DFT results

Crystal, Symmetry, Case, Method, "(S²σ)_max for hole doping (CRTA, τ = 10 fs, T = 600 K) [μW/(cm K²)]", Maximum p-type power factor along the best axis at 600 K (τ = 10 fs) [μW/(cm K²)], Peak σS² along the most favourable axis relative to σS² along the least favourable axis at equal p-type doping (600 K)
Cu2CdSiS4, P-42m, "temperature: 600, bands: hse06, doping: 21", "Boltzmann transport at a constant relaxation time (r²SCAN's bands fitted to HSE06's, with spin-orbit coupling)", 20.8, 22.3, 1.2
ordered Cs0.5Rb0.5CdBr3, R32, "temperature: 600, bands: hse06, doping: 21", "Boltzmann transport at a constant relaxation time (r²SCAN's bands fitted to HSE06's, with spin-orbit coupling)", 36.2, 49.7, 1.7
Na3As, Fm-3m, "temperature: 600, bands: hse06, doping: 21", "Boltzmann transport at a constant relaxation time (r²SCAN's bands fitted to HSE06's, without spin-orbit coupling)", 77.8, 77.8, 1.0
Sr3PbTe4, R-3m, "temperature: 600, bands: hse06, doping: 21", "Boltzmann transport at a constant relaxation time (r²SCAN's bands fitted to HSE06's, with spin-orbit coupling)", 8.6, 12.0, 5.8
Cs2HgCdBr6, Fm-3m, "temperature: 600, bands: hse06, doping: 21", "Boltzmann transport at a constant relaxation time (r²SCAN's bands fitted to HSE06's, with spin-orbit coupling)", 41.3, 41.3, 1.0
stannite Cu2ZnSiS4, I-42m, "temperature: 600, bands: hse06, doping: 21", "Boltzmann transport at a constant relaxation time (r²SCAN's bands fitted to HSE06's, with spin-orbit coupling)", 49.1, 60.8, 2.2
Na3P, Fm-3m, "temperature: 600, bands: hse06, doping: 21", "Boltzmann transport at a constant relaxation time (r²SCAN's bands fitted to HSE06's, with spin-orbit coupling)", 77.1, 77.1, 1.0
ordered CsMg0.5Cd0.5Br3, Fm-3m, "temperature: 600, bands: hse06, doping: 21", "Boltzmann transport at a constant relaxation time (r²SCAN's bands fitted to HSE06's, with spin-orbit coupling)", 28.7, 28.7, 1.0